DFT results

Formula  Symmetry  Case  Functional  Result
Mg2As2S4BrCl  Cm  -  r²SCAN  atomic volume 22.3 Å³/atom
Li2SnGeSe3S  Cm  biaxially strained by +0.8% in the (100) plane  PBE0  calculated minimum direct energy gap 3.012 eV